Calculated properties

With DD-r2SCAN, we obtain for a Cu-for-Hf substitution in monoclinic hafnium(IV) oxide (spin magnetic moments of 1 and 2 μB in charge states 0 and -1, respectively, metastable in charge state -1) (remark: the same atoms are lower as another defect; such values missed their lab check) a vertical emission energy if radiative (electron capture at charge 0) of 3.86 eV and a vertical photoionization energy (electron release from charge -1) of 6.20 eV.